Simulation summary

GeSb2SeTe3, sheet, -1% uniaxial strain along a shortest lattice vector by DFT-PBE → mean distance to the nearest neighbour 2.929 Å, height between the outermost atoms 11.10 Å, shortest distance from Se to its first shell of neighbours 2.674 Å, longest distance from Se to its first shell of neighbours 2.700 Å, transverse strain in the plane 0.288 %
HfZrSi2O8 [I-4m2], ε = -2.4% along [100], all other strain components zero by DFT-PBEsol → mean distance to the nearest neighbour 1.697 Å, shortest distance from O to its first shell of neighbours 1.622 Å, longest distance from O to its first shell of neighbours 1.625 Å
W3MoO12 [Cmmm], applied [001]–[100] shear of +6.75% by DFT (LDA) → mean distance to the nearest neighbour 1.891 Å, shortest distance from W to its first shell of neighbours 1.892 Å, longest distance from W to its first shell of neighbours 1.901 Å
CoSb2 [Pnnm], -3% biaxial strain in the (010) plane, other dimensions held by DFT-PBEsol → mean distance to the nearest neighbour 2.473 Å, shortest distance from Co to its first shell of neighbours 2.473 Å, longest distance from Co to its first shell of neighbours 2.481 Å
rutile TaO2 [P42/mnm] by DFT-r2SCAN → mean distance to the nearest neighbour 1.999 Å, lattice constant a 4.968 Å, lattice constant c 2.846 Å; vs measured: a = 4.709, c = 3.065 Å (tetragonal)
LiSbS2 [R-3m], cell parameters taken from LiSbSe2 by DFT-PBEsol → mean distance to the nearest neighbour 2.807 Å, mean distance from the S site to its 6 nearest neighbours 2.818 Å
Mo3Si [Fm-3m], cell parameters taken from Fe3Si by DFT-PBE → mean distance to the nearest neighbour 2.425 Å, mean distance from the Mo site to its 8 nearest neighbours 2.425 Å
Ge2SSe, freestanding sheet, ε = +4% along the shortest lattice translation, zero transverse strain by DFT-PBEsol → mean distance to the nearest neighbour 2.431 Å, height between the outermost atoms 2.474 Å, shortest distance from Se to its first shell of neighbours 2.502 Å, longest distance from Se to its first shell of neighbours 2.682 Å
Cd3ZnI8, sheet by DFT (LDA) → mean distance to the nearest neighbour 2.871 Å, height between the outermost atoms 3.470 Å, lattice constant a 4.102 Å, lattice constant b 14.24 Å, mean distance from the I site to its 3 nearest neighbours 2.899 Å
Fe4CoPd [Pm], cell parameters taken from Fe4CoNi by DFT-PBEsol → mean distance to the nearest neighbour 2.357 Å, mean distance from the Pd site to its 8 nearest neighbours 2.480 Å
TaWC2 [R-3m], applied [11-20]–[0001] shear of +1.12% by DFT (LDA) → mean distance to the nearest neighbour 2.172 Å, shortest distance from W to its first shell of neighbours 2.166 Å, longest distance from W to its first shell of neighbours 2.187 Å
MgHg3Te4 [Cm], on the lattice of CdHg3Te4 by DFT-PBEsol → mean distance to the nearest neighbour 2.816 Å, mean distance from the Mg site to its 4 nearest neighbours 2.804 Å
InAlP2 [P-4m2], +2% (001) biaxial strain, out-of-plane dimension fixed by DFT-PBEsol → mean distance to the nearest neighbour 2.470 Å, shortest distance from Al to its first shell of neighbours 2.419 Å, longest distance from Al to its first shell of neighbours 2.430 Å
MnFeSi [P63/mmc], on the lattice of MnFeGe by DFT-PBEsol → mean distance to the nearest neighbour 2.389 Å, mean distance from the Si site to its 11 nearest neighbours 2.536 Å
W3Se5S, freestanding sheet by DFT-PBE → mean distance to the nearest neighbour 2.490 Å, height between the outermost atoms 3.409 Å, lattice constant a 5.706 Å, mean distance from the W site to its 6 nearest neighbours 2.526 Å
NaSrSn2O6 [Cmmm], cell parameters taken from NaSrNb2O6 by DFT-r2SCAN → mean distance to the nearest neighbour 2.123 Å, mean distance from the Sn site to its 6 nearest neighbours 2.020 Å